Ru(0001) surface with a 1/4 ML p(2×2) oxygen adlayer in hcp hollow sites, surface Ru atom (bonded to O and 9 Ru, and to Cl of the adsorbate; 1.1 Å below the adsorbate-free surface's top heavy atom; one of 4 alike) beside reacted SiMeCl3 (split into CH3ClSi (on O and Ru) and 2 × Cl (on Ru)), coverage = 0.99/nm2 | r²SCAN+rVV10 (remark: other products may be lower) | bond length Ru-O: 2.03 Å | shortest bond length Ru-Ru: 2.58 Å | longest bond length Ru-Ru: 2.82 Å | bond length Ru-Cl (to the adsorbate): 2.48 Å